Task: estimate the HSE06 ΔSCF on r2SCAN geometries result for an O atom (neighbours Zn at 1.95 Å (which has 4 O), Ga at 1.96 Å (5 O), Zn at 2.05 Å (5 O), In at 2.13 Å (5 O); 2.54 Å from the defect) at interstitial H (charge -1; as H on metal; nearest metals Zn at 1.7 Å, In at 1.8 Å, Ga at 2.9 Å, Zn at 3.0 Å and In at 3.2 Å) in non-crystalline InGaZnO4 (remark: not checked against measurements; a learned potential made the glass; usually not the lowest form at this charge; includes a lasting rearrangement of the glass; without the cell's charged background, about 0.2 eV higher per unit of positive charge).
Answer: O 1s chemical shift in binding energy, referenced to the average of all O sites in the defect-free film -0.61 eV